[mBJ] SeTe2Zn3 in P3m1, #156: harmonic mean of the directional hole effective masses = 0.336 m_0
[PBEsol] potassium bismuth oxide (K2Bi2O5) in P1, #1 (remark: doubtful): harmonic mean of the directional hole effective masses = 3.565 m_0
[r2SCAN] CaFeOS in Cmc21 (remark: doubtful): harmonic mean of the directional hole effective masses = 3.903 m_0
[rSCAN] Li2PbSSe2 in Cmc21, #36: harmonic mean of the directional hole effective masses = 0.914 m_0
[PBEsol] GeBiO2I in I4mm: harmonic mean of the directional hole effective masses = 1.305 m_0, median photon energy of the optical transitions = 4.772 eV
[r2SCAN] calcium tin nitride (CaSnN2) in P4/nmm, #129 (remark: doubtful): harmonic mean of the directional hole effective masses = 0.664 m_0
[PBEsol] Sr4ZnO5 in I4/mmm (remark: doubtful): harmonic mean of the directional hole effective masses = 1.819 m_0
[r2SCAN] Cd3Se4TeZn2 in Cm, #8: harmonic mean of the directional hole effective masses = 0.258 m_0, ω_max(Γ) of the simulation cell = 210.9 cm-1
[LDA] YTlPbI6 in P312: harmonic mean of the directional hole effective masses = 1.114 m_0
[PBEsol] lithium mercury sulfide (Li2HgS2) in I4/mmm, #139: harmonic mean of the directional hole effective masses = 0.708 m_0
[mBEEF] YClI2 in C2/m: harmonic mean of the directional hole effective masses = 1.219 m_0
[r2SCAN] silver aluminum telluride (AgAlTe2) in P-4m2, #115: harmonic mean of the directional hole effective masses = 0.290 m_0
[GFN1-xTB (tight binding)] As3B4P in P-43m, #215: harmonic mean of the directional hole effective masses = 0.207 m_0, arithmetic mean of the Voigt and Reuss shear moduli = 129.8 GPa, Young's modulus E in the Hill approximation = 305.1 GPa, ω_max(Γ) of the simulation cell = 721.8 cm-1, mixing energy relative to BP and BAs in the F-43m structure = 9.429 meV/atom, Voigt-Reuss-Hill Poisson ratio ν_VRH = 0.175
[TASK] lead hafnium tin oxide (Pb2HfSnO6) in Imm2, #44: harmonic mean of the directional hole effective masses = 1.651 m_0
[PBEsol] barium calcium gold arsenide (BaCaAuAs) in F-43m, #216: harmonic mean of the directional hole effective masses = 0.249 m_0, arithmetic mean of the Voigt and Reuss shear moduli = 20.13 GPa, Young's modulus E in the Hill approximation = 52.98 GPa, c11 = 94.69 GPa, c12 = 24.67 GPa
[r2SCAN] yttrium tin molybdenum oxide (Y2SnMoO8) in I-4, #82 (remark: doubtful): harmonic mean of the directional hole effective masses = 2.828 m_0
[PBEsol] yttrium scandium indium nitride (YSc2InN4) in Pmmm, #47 (remark: doubtful): harmonic mean of the directional hole effective masses = 0.568 m_0
[LDA] ScAl4Sb3P2 in P1: harmonic mean of the directional hole effective masses = 0.681 m_0, mixing energy relative to ScAl4P5 and ScAl4Sb5 in the I-4 structure = 30.96 meV/atom
[r2SCAN+SOC] CdGeK2S4 in I-4, #82: harmonic mean of the directional hole effective masses = 1.002 m_0
[vdW-DF3-opt1] cesium sodium sulfide (CsNaS) in P-6m2, #187: harmonic mean of the directional hole effective masses = 0.727 m_0, arithmetic mean of the Voigt and Reuss shear moduli = 11.02 GPa, Young's modulus E in the Hill approximation = 28.33 GPa, c11 = 45.83 GPa, c12 = 23.62 GPa
[r2SCAN+D3(BJ)-ATM] AsILi6O5 in F-43m, #216 (remark: doubtful): harmonic mean of the directional hole effective masses = 2.821 m_0
[r2SCAN] barium calcium sulfide (BaCa2S3) in Immm, #71: harmonic mean of the directional hole effective masses = 0.568 m_0
[GAM] cesium rubidium oxide (CsRbO2) in C2221, #20: harmonic mean of the directional hole effective masses = 5.335 m_0
[r2SCAN+SOC] strontium zinc antimonide (SrZnSb) in C2/m, #12: harmonic mean of the directional hole effective masses = 0.421 m_0